Simulation summary

PBEsol+D3 predicts that an isolated sheet of sodium tetrachlorobismuthate (+4% biaxial strain in its plane) has an electron affinity (EA) of 4.8 eV.